DFT results

r2SCAN ΔSCF on r2SCAN+rVV10 geometries run on hydroxylated α-Al2O3(0001), with 15.3 bridging OH per nm², Al atom (in CH3AlCl; bonded to C and Cl, and to 3 O of the surface) of the adsorbed product of the step O-H* + AlMe2Cl → O-AlMeCl* + CH4, coverage 0.73 per nm² (remark: not checked against measurements; the product may have lower forms) finished: Al 2p3/2 binding energy shift relative to Al bonded to 2 C and Cl in gas-phase AlMe2Cl = -2.66 eV, initial-state part of the Al 2p3/2 shift (relative to Al bonded to 2 C and Cl in gaseous AlMe2Cl) = -1.61 eV, final-state (screening) part of the Al 2p3/2 shift (relative to Al bonded to 2 C and Cl in gaseous AlMe2Cl) = -1.05 eV
RPBE ΔSCF on r2SCAN+rVV10 geometries run on clean NiAl(110), surface Al atom (bonded to 6 Ni and 2 Al, and to N of the adsorbate; 0.2 Å above the adsorbate-free surface's top heavy atom) beside intact adsorbed N2H4, coverage 1.08 × 10¹⁴ cm⁻² (remark: its lab check passed, but had no case like this) finished: Al 2p3/2 core-level shift with respect to the substrate line = 0.25 eV
PBEsol ΔSCF on r2SCAN+rVV10 geometries run on AlN(0001) slab with three F adatoms per four first-layer Al atoms, surface Al atom (bonded to 3 N, and to C of the adsorbate; 1.7 Å below the adsorbate-free surface's top heavy atom) beside reacted AlMe2Cl (split into C2H6Al (on Al and F) and Cl (on Al)), coverage 1.00 × 10¹⁴ cm⁻² (remark: its lab check passed, but had no case like this; the slab has an unscreened polarization field; the slab's own field lowers the top's lines by roughly 0.55 eV against the substrate's; other products may be lower) finished: Al 2p3/2 core-level shift with respect to the substrate line = 0.03 eV
PBEsol ΔSCF on r2SCAN+rVV10 geometries run on α-cristobalite SiO2(101) surface with 4.9 single silanol groups per nm², Al atom (in C2H6Al; bonded to 2 C, and to O of the surface) of the adsorbed product of the step O-SiMe3* + Al2Me6 → O-Al2Me5* + SiMe4 (earlier: SiMe3(NMe2) binds at O-H and loses NMe2 as HNMe2), coverage 0.61 × 10¹⁴ cm⁻² (remark: not checked against measurements; the product may have lower forms) finished: core-level Al 2p3/2 binding-energy shift (relative to Al bonded to 4 C in gaseous Al2Me6) = -0.09 eV
PBEsol ΔSCF on r2SCAN+rVV10 geometries run on clean RuAl(110), surface Al atom (bonded to 6 Ru and 3 Al, and to O of the adsorbate; 0.1 Å above the adsorbate-free surface's top heavy atom) beside reacted Si(OEt)4 (split into C6H15O3Si (on Al and Ru) and C2H5O (on Al and Ru)), coverage 1.00 × 10¹⁴ cm⁻² (remark: its lab check passed, but had no case like this; other products may be lower) finished: Al 2p3/2 core-level shift with respect to the substrate line = 0.54 eV
PBEsol ΔSCF on r2SCAN+rVV10 geometries run on clean Cu(111) surface, Al atom (bonded to 2 C, and to 3 Cu of the surface) of intact adsorbed AlHMe2, coverage 1.14 × 10¹⁴ cm⁻² (remark: not checked against measurements) finished: core-level Al 2p3/2 binding-energy shift (relative to Al bonded to H and 2 C in gaseous AlHMe2, after adding the adsorbate-free surface's work function) = -2.61 eV
r2SCAN ΔSCF on r2SCAN+rVV10 geometries run on silicon (100) surface in the 2×1 reconstruction with one fluorine atom bonded to each dimer atom, Al atom (in AlCl2; bonded to 2 Cl, and to 2 F of the surface) of reacted AlCl3 (split into AlCl2F (with F from the slab, on F) and Cl (on Si)), coverage 0.85 × 10¹⁴ cm⁻² (remark: not checked against measurements; other products may be lower) finished: Al 2p3/2 binding energy shift relative to Al bonded to 3 Cl in gas-phase AlCl3 = -1.20 eV, initial-state contribution to the aluminum 2p3/2 chemical shift from aluminum with 3 bonded chlorine neighbours in AlCl3 vapour = 0.14 eV, core-hole screening part of the Al 2p3/2 CLS relative to Al coordinated to 3 Cl in an isolated AlCl3 molecule = -1.34 eV
HSE06 ΔSCF on r2SCAN+rVV10 geometries run on hydroxylated MgO(111) surface with 13.1 bridging OH groups per nm², Al atom (bonded to 2 C and Cl, and to O of the surface) of intact adsorbed AlMe2Cl, coverage 1.09 × 10¹⁴ cm⁻² (remark: not checked against measurements) finished: Al 2p3/2 binding energy shift relative to Al bonded to 2 C and Cl in gas-phase AlMe2Cl = -4.03 eV
r2SCAN ΔSCF on r2SCAN+rVV10 geometries run on β-Si3N4(0001) with 6.0 F and 6.0 NH per nm², Al atom (in C4H10AlO; bonded to O and C, and to 2 F of the surface) of reacted AlMe2(OiPr) (split into C4H10AlFO (with F from the slab, on F) and CH3 (on Si)), coverage 0.67 × 10¹⁴ cm⁻² (remark: not checked against measurements; other products may be lower) finished: relative Al 2p3/2 binding energy (zero at Al bonded to O and 2 C in gas-phase Me2AlOiPr) = -0.06 eV, initial-state part of the Al 2p3/2 shift (relative to Al bonded to O and 2 C in gaseous AlMe2(OiPr)) = 0.50 eV, final-state (screening) part of the Al 2p3/2 shift (relative to Al bonded to O and 2 C in gaseous AlMe2(OiPr)) = -0.56 eV
r2SCAN ΔSCF on r2SCAN+rVV10 geometries run on clean Co(0001) surface, Al atom (in C4H10Al; bonded to 2 C, and to 3 Co of the surface) of reacted AlEt3 (split into C4H10Al (on Co) and C2H5 (on Co)), coverage 1.19 × 10¹⁴ cm⁻² (remark: not checked against measurements; other products may be lower) finished: core-level Al 2p3/2 binding-energy shift (relative to Al bonded to 3 C in gaseous AlEt3, after adding the adsorbate-free surface's work function) = -1.71 eV, initial-state part of the Al 2p3/2 shift (relative to Al bonded to 3 C in gaseous AlEt3, after adding the adsorbate-free surface's work function) = 1.33 eV, final-state (screening) part of the Al 2p3/2 shift (relative to Al bonded to 3 C in gaseous AlEt3, after adding the adsorbate-free surface's work function) = -3.04 eV
HSE06 ΔSCF on r2SCAN+rVV10 geometries run on non-crystalline InGaZnO4 carrying 6.9 OH per nm² of surface, Al atom (in C2H6Al; bonded to 2 C, and to 2 O of the surface) of reacted AlMe3 (split into C2H6Al (on O) and CH3 (on Ga)), coverage 0.86 × 10¹⁴ cm⁻² (remark: not checked against measurements; one small patch, and a learned potential made the glass; the surface is metastable, as it has a lower form; other products may be lower) finished: binding-energy shift ΔE_B of the Al 2p3/2 level relative to Al with 3 C neighbors in gaseous Me3Al = -1.48 eV